Computed values

Calculations on Al6Sb5As (Pm) (+3% uniaxial strain along [100]) with HSE06@PBE yield a calculated band gap of 1.22 eV.